DFT results

* gaseous InFBr2⁻, doublet, anion of: dibromofluoroindium: ωB97X-D3(BJ) r(In-F) 2.014 Å, indium–bromine distance (centre to ligand) 2.575 Å, Br–In–Br valence angle 109 degrees, Br–In–F angle 106 degrees
* reactant complex (RC) for the ligand-exchange reaction InF₃ + SiH₂Cl₂ → InClF₂ + SiH₂ClF in the gas phase, singlet: ωB97X-D3(BJ) r(In–F) of the scissile bond 1.98 Å, In-F Mayer bond order (bond broken by the reaction) 0.65, r(Si–Cl) of the scissile bond 2.15 Å, Si-Cl Mayer bond order (bond broken by the reaction) 0.88, d(In–Cl) for the bond formed by the reaction 2.56 Å, Mayer bond order of the In–Cl bond formed in the reaction 0.39
* abstraction InF₃(g) + SiCl₃(g) → InF₂(g) + SiCl₃F(g): ωB97X-D3(BJ) r(In–F) of the reacting bond in the first reactant 1.92 Å, Mayer bond order of the reacting In-F bond in the first reactant 0.91, atomic charge of In in the first reactant from Hirshfeld population analysis 0.99 e
* InF₃···CH₃ pre-reaction complex for gas-phase abstraction leading to InF₂ + CH₃F, doublet: ωB97X-D3(BJ) r(In–F) of the scissile bond 1.94 Å, In-F Mayer bond order (bond broken by the reaction) 0.86, d(C–F) for the bond formed by the reaction 3.31 Å, Mayer bond order of the C–F bond formed in the reaction 0.00
* gas-phase formation of InClF₂ and HF from InF₃ and HCl by protonolysis: ωB97X-D3(BJ) r(In–F) of the reacting bond in the first reactant 1.92 Å, Mayer bond order of the reacting In-F bond in the first reactant 0.91, atomic charge of In in the first reactant from Hirshfeld population analysis 0.99 e, second reactant's reacting H–Cl bond length 1.28 Å, Mayer bond order of the second reactant's reacting hydrogen–chlorine bond 0.99
* post-reaction complex for the gas-phase ligand metathesis InF₃ + Si₂H₆ → InHF₂ + SiH₃SiH₂F, singlet: ωB97X-D3(BJ) r(In–F) of the scissile bond 2.29 Å, In-F Mayer bond order (bond broken by the reaction) 0.19, r(Si–H) of the scissile bond 4.59 Å, Si-H Mayer bond order (bond broken by the reaction) 0.00, d(In–H) for the bond formed by the reaction 1.68 Å, Mayer bond order of the In–H bond formed in the reaction 0.97
* gaseous InF3(NHMe2), name: (dimethylamine)trifluoroindium: ωB97X-D3(BJ) indium–fluorine distance (centre to ligand) 1.957 Å, r(In-N) 2.229 Å, F-In-F bond angle (min.) 117 degrees, widest F–In–F angle 119 degrees, smallest ∠(F–In–N) 96 degrees, largest ∠F–In–N 100 degrees
* gaseous InF2I, name: difluoroiodoindium: ωB97X-D3(BJ) indium–fluorine distance (centre to ligand) 1.930 Å, r(In-I) 2.562 Å, F–In–F valence angle 111 degrees, F–In–I angle 124 degrees
* gaseous InF2Cl⁺, doublet, cation of: chlorodifluoroindium: ωB97X-D3(BJ) indium–fluorine distance (centre to ligand) 1.866 Å, r(In-Cl) 2.615 Å, Cl–In–F angle 98 degrees, F–In–F valence angle 165 degrees
* gaseous InFBr, name: bromofluoroindium: ωB97X-D3(BJ) r(In-F) 1.959 Å, r(In-Br) 2.472 Å, Br–In–F angle 118 degrees
* gaseous InF3(OMe2), name: (dimethyl ether)trifluoroindium: ωB97X-D3(BJ) indium–fluorine distance (centre to ligand) 1.942 Å, r(In-O) 2.206 Å, F-In-F bond angle (min.) 116 degrees, widest F–In–F angle 123 degrees, smallest ∠(F–In–O) 94 degrees, largest ∠F–In–O 99 degrees
* silyl-transfer reaction InF₃ + Si₂H₆ → In(SiH₃)F₂ + SiH₃F in the gas phase: ωB97X-D3(BJ) r(In–F) of the reacting bond in the first reactant 1.92 Å, Mayer bond order of the reacting In-F bond in the first reactant 0.91, atomic charge of In in the first reactant from Hirshfeld population analysis 0.99 e, length of the reacting Si–Si bond in the second reactant 2.33 Å, Mayer bond order for the Si-Si bond of the second reactant that undergoes reaction 0.95, Hirshfeld partial charge on Si at the reaction site of the second reactant 0.2 e